Calculations on SnGeSi5C (I-4) with LAK yield an electron band mass of 0.28 m0. Calculations on Ta_Nb (site 1 of 2) in Nb3CN2 (R32) (substituted fraction x = 1/24) with HSE yield a substitution energy of 0.0 eV. Calculations on GePTe3 (P21/m) with HSE yield a computed band gap of 0.0 eV. Calculations on Vac_Mn^{0} (4-fold site) in YMn7O12 (Im-3) (40 atoms per supercell) with r²SCAN (remark: not the ground state) yield an average outward displacement of the defect's nearest neighbors of 0.214 angstrom and a maximum displacement of a host atom from its unrelaxed position of 0.227 angstrom. Calculations on the CrIr(110) surface (P4/mmm) (t_film = 13.1 Å) with r²SCAN (remark: doubtful: it includes the strain energy of another functional's geometry) yield a surface energy γ of 2.7 J m⁻². Calculations on In3B2PAs4 (Imm2) with GGA-PBEsol yield a K0 of 78 GPa. Calculations on Vac_Ti^{0} (site 1 of 2) in Ti2Mn2Rh2GaAl (P-4m2) (32-site supercell, all Δμ = 0 relative to the elemental phases) with PET-OMat-S (machine-learned potential) yield a ΔEf of 2.2 eV. Calculations on Mn4Fe2Pd2CoNi3 (I4mm) with r²SCAN+rVV10 yield a density of states within about 0.4 eV of the Fermi energy of 0.479 states/eV per atom, a degree of spin polarisation around EF of -43.04 % and a largest single-site spin moment (m_max) of 3.990 Bohr magnetons. With HSE, we obtain for the (010) surface of Ba2CaF6 (Immm) (5.9 Å film) an IP of 9.3 eV. Calculations on Rb11RaK8Cu4Sb8 (R3m) with GGA-PBEsol yield a unit cell dimension a of 12.02 angstrom and a unit-cell edge length c of 28.36 angstrom. With SOGGA, we obtain for Au5Ag6Ga (C2/m) a density of states within about 0.4 eV of the Fermi energy of 0.299 states/eV per atom. With GGA-PBEsol, we obtain for Sb_Nb in Cr3Si-type Nb3Rh (substituted fraction x = 1/24) a density of states within about 0.4 eV of the Fermi energy of 0.881 states/eV per atom. Calculations on I_Se in CdZn5SeTe5 (P3m1) (substituted fraction x = 1/4) with EV93 (remark: doubtful: the moment doesn't fit the electron count, so bands are partly filled on this k-mesh) yield a M_tot per cell of 0.780 Bohr magnetons and a largest single-site spin moment (m_max) of 0.037 Bohr magnetons. Calculations on P substituting for Si in stishovite (SiO2) (P42/mnm) (1 in 8) with PBEsol+SOC (remark: doubtful) yield a M_tot per cell of 0.500 Bohr magnetons, a largest single-site spin moment (m_max) of 0.176 Bohr magnetons and a maximum absolute m_orb over all atomic sites of 0.000 Bohr magnetons. Calculations on the Y5ZrN6(010) surface (C2/m) (t_film = 15.3 Å) with HSE yield a WF of 2.5 eV. Calculations on Se_S in Zr2PdS4 (I41/amd) (substituted fraction x = 1/16) with GFN1-xTB (tight binding) yield a computed energy separation between the highest filled and lowest empty states of 0.000 eV.